- NbCrGaC (P63mc): SevenNet-l3i5 (machine-learned potential) E_f -0.30 eV atom⁻¹
- Sc₆Te₃SeS₂ (C2/m, monoclinic): PBEsol E_f -1.57 eV atom⁻¹
- Cd2Pb2PAs3 (C2): BEEF-vdW E_f 0.05 eV atom⁻¹
- TiMo2 (I4/mmm): PBEsol E_f -0.17 eV atom⁻¹
- Sc₃Sn (Pm3̄m, cubic): PET-OMAD-S (machine-learned potential) E_f -0.48 eV atom⁻¹
- Ca₂YAu₃ (Cmmm, orthorhombic): PBEsol E_f -0.80 eV atom⁻¹
- ZnCd₃STe₃ (R3m, rhombohedral): r²SCAN E_f -0.59 eV atom⁻¹
- Y₃PtAu₂In₃ (P6̄2m, hexagonal): r²SCAN+SOC (remark: doubtful: it includes the strain energy of another functional's geometry) E_f -0.99 eV atom⁻¹